Computed values

Crystal & Space group & Case & Functional & Remark & Highest phonon wavenumber at q = 0 (without LO–TO splitting) [1/cm] \\
\hline
intermetallic LiMgAuSn & F-43m, no. 216 & on the lattice of LiMgPdSn & DFT (PBEsol) & without LO-TO splitting & 338 \\